Relaxed structures from a DFT study of an O vacancy near the interface of Al2O3 on In-terminated InAs(001)

They can include metastable forms and reference structures, such as a clean host or a free molecule. Learned potentials proposed many of the starting structures, and made any amorphous part.

A periodic cell (Al124As80H4In96O207), relaxed in HSE06:
511
Lattice="12.2171 12.2171 0 -12.2171 12.2171 0 -0.1269 -0.2775 28.9809" pbc="T T T"
In 3.323 17.717 0.037
In 3.367 5.393 0.095
In -9.54 12.361 0.338
In 2.685 12.374 0.288
In 6.339 8.758 0.498
In -0.263 21.172 0.547
In -3.323 6.113 0.575
In -5.867 8.879 0.583
In 9.327 11.746 0.649
In -3.263 18.319 0.586
In -0.319 9.08 0.706
In -6.088 15.233 0.679
In 6.144 15.223 0.66
As 1.427 4.184 1.486
As 1.441 16.446 1.466
As 4.491 7.324 1.674
As -4.539 10.779 1.745
As -1.564 13.376 1.734
As 4.498 19.58 1.653
As 1.497 10.588 1.841
As 1.46 22.759 1.797
As 10.766 13.527 1.901
As -7.812 13.658 1.878
As 4.387 13.681 1.86
As 7.447 10.582 1.996
As -1.591 7.346 2.117
As -1.595 19.603 2.126
As -4.635 16.773 2.165
As 7.544 16.789 2.171
In 3.034 21.168 3.228
In 0.095 5.767 3.301
In 3.036 8.95 3.254
In -3.167 9.144 3.319
In -6.183 12.05 3.312
In -2.964 15.036 3.27
In 2.88 15.235 3.343
In 0.098 17.999 3.266
In 2.9 2.969 3.367
In 5.909 12.141 3.417
In -0.01 12.155 3.416
In 9.169 15.111 3.359
In 5.954 6.036 3.517
In 5.925 18.308 3.508
In -3.154 21.238 3.454
In 0.042 24.254 3.458
As 1.517 7.429 4.818
As -7.703 10.497 4.822
As -4.63 13.605 4.814
As 1.516 19.653 4.806
As -1.505 4.378 4.897
As 4.435 4.44 4.945
As -4.646 7.593 4.904
As 4.477 10.491 4.88
As -1.562 10.566 4.883
As 1.505 13.647 4.942
As 7.564 13.611 4.867
As -1.502 16.587 4.855
As 4.435 16.681 4.934
As -1.58 22.764 4.928
As 7.532 7.535 4.987
As -10.722 13.617 4.955
In -3.107 5.975 6.322
In -0.062 8.967 6.345
In -3.082 18.133 6.337
In -6.17 9.062 6.442
In -9.178 12.036 6.387
In -3.133 12.08 6.383
In 2.994 12.061 6.411
In 9.076 12.074 6.42
In -6.154 15.106 6.367
In 6.03 15.145 6.393
In -0.042 21.158 6.363
In -0.065 2.868 6.481
In 2.972 5.984 6.485
In 6.033 9.06 6.484
In -0.065 15.109 6.463
In 2.966 18.215 6.48
As -1.596 7.458 7.905
As 1.446 10.524 7.891
As -7.672 13.577 7.922
As -1.627 13.597 7.95
As 4.534 13.586 7.933
As -4.638 16.65 7.894
As 7.581 16.679 7.889
As -1.596 19.659 7.911
As 1.465 22.739 7.881
As 1.442 4.424 7.981
As 4.539 7.494 7.985
As -4.65 10.585 7.969
As 7.56 10.581 7.995
As 10.586 13.59 7.971
As 1.443 16.651 7.98
As 4.554 19.72 7.964
In -3.129 8.992 9.433
In -9.186 9.071 9.428
In 3.02 9.077 9.433
In -0.09 12.045 9.419
In -9.221 15.091 9.445
In -3.121 21.196 9.439
In -0.076 24.244 9.421
In -0.137 5.91 9.481
In -6.164 12.105 9.519
In 6.044 12.117 9.528
In -3.149 15.139 9.463
In 2.988 15.107 9.454
In 9.059 15.154 9.461
In -6.148 18.141 9.478
In -0.131 18.124 9.493
In 6.062 18.156 9.482
As 1.491 7.47 10.837
As 1.502 19.683 10.844
As -1.6 10.531 10.946
As 1.421 1.367 10.964
As -4.628 7.466 11.006
As -7.729 10.603 11.025
As 4.483 10.607 11.028
As 1.418 13.59 10.967
As -4.66 13.668 11.045
As 7.559 13.674 11.045
As -7.684 16.58 10.985
As 4.531 16.589 10.993
As -4.629 19.676 11.005
As -1.593 22.735 10.952
As -1.648 4.386 11.071
As -1.648 16.599 11.077
In 0.021 8.993 12.344
In 2.951 5.938 12.379
In 2.95 18.156 12.404
In 0.024 21.191 12.357
In -6.196 9.004 12.483
In 6.023 9.004 12.477
In -3.109 12.083 12.468
In 9.111 12.081 12.463
In -0.116 2.805 12.563
In -3.116 5.981 12.61
In -9.252 12.171 12.553
In 2.966 12.18 12.555
In -0.113 15.025 12.573
In -6.206 15.126 12.645
In 6.013 15.132 12.646
In -3.118 18.194 12.612
As -1.389 7.499 13.896
As 4.365 7.513 13.889
As -4.725 10.643 13.926
As 7.492 10.643 13.925
As -1.391 19.702 13.915
As 4.377 19.724 13.909
As 1.429 4.434 13.966
As 1.416 10.559 13.957
As 1.421 16.653 13.993
As 1.419 22.765 13.959
As -1.561 13.43 14.183
As 10.655 13.428 14.178
As -7.765 13.608 14.215
As 4.458 13.612 14.216
As 7.465 16.746 14.199
As -4.763 16.752 14.199
In -3.007 9.146 15.16
In 9.213 9.156 15.165
In -3.456 14.791 15.358
In 8.763 14.785 15.368
In 3.16 3.284 15.528
In 0.005 5.958 15.532
In -9.283 9.139 15.531
In 2.932 9.143 15.52
In 3.173 15.505 15.537
In 5.695 6.018 15.604
In -0.013 18.16 15.576
In 5.725 18.231 15.619
H -3.953 7.687 15.656
In -0.198 11.65 15.704
In -6.327 11.872 15.698
In 5.89 11.872 15.704
H -3.93 19.914 15.686
In -0.202 23.864 15.696
O -5.017 13.539 15.987
O 7.197 13.531 16.004
O -7.487 10.082 16.116
O 4.725 10.089 16.117
O -1.212 9.895 16.261
O -1.228 22.119 16.273
O 3.985 5.018 16.488
O 4.007 17.235 16.5
O -1.317 5.151 16.767
O -5.835 7.554 16.901
O 6.376 7.561 16.869
O -1.284 17.396 16.888
O 1.376 6.726 17.004
O 1.395 18.938 17.004
O 3.755 7.707 17.135
Al -7.059 8.762 17.214
Al 5.152 8.761 17.205
O -3.926 9.817 17.226
O -11.069 12.291 17.213
O 1.154 12.3 17.224
O 3.76 19.925 17.163
O 2.353 2.623 17.34
O 8.272 9.824 17.252
O 2.388 14.838 17.357
O -3.303 14.889 17.406
O 8.91 14.864 17.415
O 1.737 9.636 17.487
O 1.73 21.848 17.487
Al 3.02 6.103 17.57
O -2.477 7.743 17.616
Al -4.271 8.081 17.578
Al 7.937 8.08 17.567
Al 3.032 18.314 17.575
O -2.488 19.969 17.661
O -0.779 1.804 17.799
O -4.052 5.329 17.822
Al -2.42 5.965 17.755
Al -4.96 13.578 17.754
Al 7.253 13.567 17.771
O -0.756 14.052 17.797
Al 0.899 1.682 17.928
Al -1.47 9.198 17.856
O -6.207 12.29 17.905
O 5.999 12.284 17.924
Al 0.921 13.913 17.939
O -4.047 17.574 17.881
Al -2.414 18.204 17.85
Al -1.47 21.414 17.866
Al 1.335 8.084 18.151
Al 1.342 20.294 18.153
Al -10.378 11.158 18.377
Al 1.841 11.159 18.38
O -3.558 12.686 18.426
Al 8.656 10.944 18.529
Al -3.557 10.96 18.492
O 8.646 12.668 18.453
Al -4.009 3.772 18.562
O -6.54 9.631 18.606
O 5.65 9.616 18.615
Al -4.014 15.996 18.567
Al -2.239 13.99 18.697
Al 9.964 13.964 18.712
O -5.509 15.011 18.71
O 6.716 15.001 18.736
O -1.794 10.682 18.772
O 10.418 10.661 18.807
O 2.587 4.894 18.949
O -0.214 8.48 18.945
O -8.807 11.505 18.89
O 3.405 11.5 18.922
O -0.22 20.666 18.931
Al 2.892 3.151 18.96
Al 5.078 11.241 18.98
Al -7.132 11.255 18.969
Al 2.933 15.369 18.976
O 2.613 17.109 18.963
O 2.423 7.371 19.34
O -4.673 7.709 19.297
O 7.495 7.746 19.277
O 5.532 17.347 19.447
O -6.712 17.376 19.389
O 2.408 19.587 19.36
O -2.182 5.909 19.495
O 1.559 2.139 19.592
O 1.592 14.361 19.608
O -2.2 18.143 19.6
O -2.996 15.287 19.844
O -3.016 3.041 19.851
Al -5.841 6.519 19.907
Al 6.386 6.513 19.889
O -4.187 10.195 19.893
O -11.449 11.558 19.865
O 0.769 11.555 19.871
O 8.027 10.214 19.957
Al -6.47 15.777 19.992
Al -1.044 11.541 20.119
O -8.027 14.884 20.071
O 4.23 14.873 20.095
Al 5.804 15.761 20.056
Al -5.662 9.183 20.184
Al 6.554 9.156 20.181
Al 11.178 11.521 20.154
O -1.603 13.182 20.286
O 10.603 13.162 20.308
Al 1.94 5.722 20.431
O 0.23 6.222 20.38
O -6.947 7.838 20.367
O 5.264 7.818 20.405
Al 1.957 17.939 20.444
O 0.229 18.392 20.402
O -0.69 3.411 20.525
Al -1.077 5.064 20.546
O -0.666 15.612 20.534
Al -0.603 7.854 20.599
Al 3.559 7.919 20.573
Al -1.083 17.252 20.59
Al -0.58 20.046 20.587
Al 3.565 20.148 20.576
O -6.682 10.859 20.73
Al -3.145 6.629 20.846
O 5.531 10.81 20.751
Al 0.827 2.817 21.04
O -2.343 8.184 20.96
Al -3.121 18.793 21.007
Al 0.855 15.036 21.059
O -2.324 20.354 21.052
O -4.744 6.081 21.243
O 2.961 9.434 21.246
O -9.218 9.461 21.223
O -4.76 18.291 21.259
Al -2.135 2.404 21.362
Al 8.915 9.729 21.433
Al -3.32 9.783 21.395
Al -10.699 12.205 21.396
Al 1.52 12.192 21.401
Al -2.128 14.625 21.362
O 3.074 6.532 21.543
O 10.593 10.539 21.518
O -1.631 10.576 21.489
O -5.634 15.848 21.524
O 3.129 18.728 21.523
O 1.714 4.247 21.553
O 3.276 12.337 21.616
O -8.947 12.371 21.607
O 6.709 15.798 21.581
O 1.757 16.452 21.588
O 5.91 13.315 21.68
Al 4.221 13.891 21.652
Al -8.02 13.951 21.679
O -6.331 13.415 21.753
O -2.107 5.519 21.875
O -4.863 8.845 21.925
O 7.35 8.799 21.932
Al -8.132 10.735 21.876
Al 4.069 10.692 21.903
O -2.102 17.645 21.987
O 0.323 20.532 21.958
O 0.789 1.429 22.109
O 0.212 8.313 22.053
O 0.825 13.643 22.122
O -3.985 11.269 22.187
Al 6.591 11.741 22.231
Al -5.643 11.858 22.249
O 8.263 11.161 22.341
O -3.462 13.909 22.296
O 8.766 13.885 22.34
O 0.819 10.963 22.446
O 0.837 23.186 22.431
Al 1.626 9.374 22.495
Al 1.684 21.605 22.495
Al 7.078 14.391 22.617
Al -5.104 5.141 22.707
Al -5.1 14.578 22.694
Al -5.241 17.318 22.687
O -8.587 15.02 22.916
O 3.816 14.959 22.937
O -1.275 3.002 22.979
Al 4.001 6.417 23.017
O -1.207 15.266 22.988
O 5.326 17.379 23.03
Al 4.084 18.63 22.98
O 5.215 5.152 23.071
Al -0.835 10.87 23.053
O 5.353 10.928 23.148
O -6.872 10.981 23.139
Al -0.79 22.991 23.082
O -7.361 7.923 23.186
O 4.834 7.9 23.241
Al 1.594 4.528 23.37
O 0.196 5.547 23.405
Al 6.556 8.112 23.365
Al -5.657 8.183 23.377
Al -3.26 12.421 23.368
Al 8.978 12.405 23.437
O -1.394 12.529 23.45
Al 1.666 16.771 23.397
O 0.293 17.832 23.449
O -3.748 4.323 23.539
O 10.843 12.438 23.495
O -4.145 16.176 23.491
Al -1.741 4.905 23.555
O -9.231 10.428 23.585
O 2.994 10.453 23.596
Al -1.439 17.17 23.615
Al -0.169 1.713 23.668
Al -0.15 13.945 23.669
Al 0.107 7.323 23.789
O 1.783 8.279 23.815
O -5.012 12.787 23.832
O 7.167 12.783 23.788
Al 0.12 19.69 23.822
O 1.833 20.467 23.793
O -4.945 6.636 23.932
Al 4.81 15.944 23.94
O -4.943 18.771 23.914
Al -7.566 15.932 23.969
O 2.861 5.599 24.137
O 2.964 17.804 24.101
O -1.681 6.717 24.204
O -6.157 14.916 24.213
O 6.35 15.042 24.19
O -0.689 21.62 24.175
O 1.071 3.12 24.294
O -0.98 9.704 24.326
O 1.121 15.349 24.304
O -1.609 18.945 24.27
Al -7.972 11.298 24.427
Al 4.278 11.333 24.426
O -3.258 11.114 24.71
O 8.945 11.315 24.941
O 6.609 9.028 24.952
O -5.643 9.096 24.966
Al 2.653 9.24 25.035
O 4.516 12.909 25.043
Al -3.865 3.631 25.15
O -7.773 12.857 25.09
Al 2.619 21.416 25.076
Al -3.869 15.82 25.165
O 0.535 0.931 25.29
O 0.537 13.125 25.272
Al -5.799 13.479 25.322
Al 6.508 13.481 25.331
O -2.172 16.44 25.274
O -2.152 4.244 25.393
Al 7.506 10.433 25.513
Al -4.714 10.52 25.519
O 4.416 4.424 25.633
O 0.435 7.506 25.608
O 4.503 16.615 25.584
Al -4.987 6.337 25.697
Al -2.115 10.114 25.662
O 4.258 10.165 25.738
Al -4.98 18.554 25.703
O 0.5 19.825 25.695
Al 3.591 6.034 25.831
O 3.477 7.846 25.808
O -7.995 10.163 25.765
Al 3.66 18.239 25.797
O 3.501 20.052 25.809
Al 1.286 2.464 25.909
Al -1.839 6.809 25.911
O -4.072 14.203 25.891
O 8.203 14.226 25.905
Al 1.32 14.652 25.914
Al -0.239 21.491 25.905
O 1.484 10.203 26.046
Al -1.822 19.061 25.986
O 1.421 22.424 26.005
Al -7.054 8.473 26.094
Al 5.158 8.456 26.07
O 6.474 11.7 26.205
O -5.003 16.802 26.163
O 7.226 16.811 26.171
O -6.608 6.753 26.261
O 5.612 6.756 26.272
O -5.752 11.732 26.252
O -3.533 6.977 26.449
Al -11.575 11.795 26.444
Al 0.59 11.777 26.447
O -3.539 19.251 26.424
O -1.662 8.476 26.536
Al 0.079 9.096 26.486
O -0.851 23.114 26.478
Al 9.685 11.162 26.553
Al 4.124 13.544 26.642
O -0.836 10.8 26.718
Al -8.149 13.534 26.669
O 5.671 14.38 26.741
O -3.679 9.862 26.757
O -6.611 14.373 26.763
O -9.499 14.504 26.788
O 2.762 14.486 26.772
Al -6.574 16.14 26.775
Al -1.292 16.239 26.821
Al 5.666 16.156 26.795
Al -1.306 4.081 26.92
O 8.43 9.927 26.916
O -0.75 17.922 26.942
O -1.528 20.596 26.851
O 0.231 15.394 27.05
O 0.226 3.232 27.063
O -0.79 5.792 27.074
Al 0.799 6.637 27.094
Al -7.093 10.94 27.112
Al 5.154 10.93 27.102
O 2.43 17.926 27.08
Al 0.837 18.822 27.116
O 2.383 5.817 27.203
Al -3.524 13.946 27.588
Al 8.733 14.003 27.626
Al -3.195 8.437 27.683
O -6.668 9.342 27.68
O 5.537 9.319 27.664
O 9.438 12.391 27.729
Al -3.114 20.744 27.73
O -8.18 12.112 27.78
O 4.085 12.12 27.754
O -2.115 14.981 27.773
O -2.101 2.851 27.916
O 0.62 8.171 27.992
O -11.286 12.574 28.033
O 0.957 12.584 28.006
H -2.947 5.023 28.135
H -2.859 17.232 28.148
O -7.174 16.468 28.411
O 5.04 16.457 28.415
In -2.917 11.476 28.616
O 0.93 19.737 28.553
In -0.23 2.072 28.828
O -4.325 7.617 28.823
O -4.692 14.018 28.803
O -2.251 9.457 28.913
O 7.563 13.933 28.867
In -0.234 14.302 28.858
O -4.217 19.879 28.867
O -2.181 21.87 28.955
